Q: What does PBE+D3(BJ) give for substitutional vanadium on the niobium site in MoNbSe₂Te₂ (space group No. 187) (with 11.1% vanadium) (remark: doubtful)?
A: The DOS near EF (about ±0.4 eV) is 0.452 states/eV per atom and the DOS spin polarization near EF is -4.21 %.

Q: What does GGA-PBEsol give for VTiO₄ (space group No. 7)?
A: The DOS near EF (about ±0.4 eV) is 0.373 states/eV per atom, the DOS spin polarization near EF is 82.14 % and the maximum local spin moment is 0.707 μB.

Q: What does GGA-PBE give for TaNbMo2O8 (space group P-1)?
A: The DOS near EF (about ±0.4 eV) is 0.339 states/eV per atom, the DOS spin polarization near EF is 56.08 % and the maximum local spin moment is 2.244 μB.

Task: estimate the GGA-PBEsol result for P substituting for Ge in Si2CGe (space group R3m) (25% P).
Answer: DOS near EF (about ±0.4 eV) 0.215 states/eV per atom

Task: estimate the GGA-PBE result for neutral antisite carbon on the silicon sublattice (next to 1 C) in Si₇C (space group No. 215) (simulation box of 32 atoms).
Answer: DOS near EF (about ±0.4 eV) 0.100 states/eV per atom

Measurements on Fe (Im-3m) find an ordered moment of 2.2 μB (for Fe, polarized neutron diffraction).
Task: estimate the GGA-PBEsol result for α-Fe.
Answer: DOS near EF (about ±0.4 eV) 0.928 states/eV per atom, DOS spin polarization near EF 34.26 % and maximum local spin moment 2.089 μB

Task: estimate the GGA-PBEsol result for a neutral Cu-on-Sn antisite (next to 2 Au and 4 Cu) in AuCu2Sn3 (space group P-1) (24-atom cell).
Answer: DOS near EF (about ±0.4 eV) 0.345 states/eV per atom

Task: estimate the DFT-LDA result for substitutional antimony on the tin site in α-SnO (site fraction 1/16).
Answer: DOS near EF (about ±0.4 eV) 0.068 states/eV per atom

Q: What does GGA-PBEsol give for VRb₄S₄ (space group No. 215) (remark: doubtful)?
A: The DOS near EF (about ±0.4 eV) is 0.340 states/eV per atom and the DOS spin polarization near EF is 98.39 %.

Q: What does GGA-PBEsol give for Fe substituting for Mo in HfZrWMo3 (space group R3m) (1 in 12)?
A: The DOS near EF (about ±0.4 eV) is 0.637 states/eV per atom, the DOS spin polarization near EF is 3.49 % and the total spin magnetic moment of the cell is 0.565 μB.

Q: What does GGA-PBEsol give for SmO (space group Fm-3m) (remark: doubtful)?
A: The DOS near EF (about ±0.4 eV) is 2.575 states/eV per atom and the DOS spin polarization near EF is 93.17 %.

Q: What does GGA-PBE give for Ta2NbGe6 (space group C222)?
A: The DOS near EF (about ±0.4 eV) is 0.334 states/eV per atom.

Q: What does GGA-PBEsol give for B substituting for C in HfZrC2 (space group R-3m) (1 in 14)?
A: The DOS near EF (about ±0.4 eV) is 0.166 states/eV per atom.

Task: estimate the DFT-LDA result for theta-Ga₂Cu (-0.75% biaxial strain in the (001) plane).
Answer: DOS near EF (about ±0.4 eV) 0.264 states/eV per atom

Task: estimate the r2SCAN+SOC result for Pd substituting for Pt in Ti2PtNiSi2 (space group Pmn21) (1 in 4) (remark: doubtful: the average over energy may be far from the value at the Fermi level itself, and can even change the other way).
Answer: DOS near EF (about ±0.4 eV) 0.434 states/eV per atom

Q: What does r²SCAN give for substitutional tantalum on the zirconium site in Ti₂Zr₂HfN₅ (space group No. 12) (with 25% tantalum)?
A: The DOS near EF (about ±0.4 eV) is 0.368 states/eV per atom.